Within SevenNet-l3i5 (machine-learned potential), YScIn2N4 in No. 119 is found to have a bulk modulus of 166 GPa.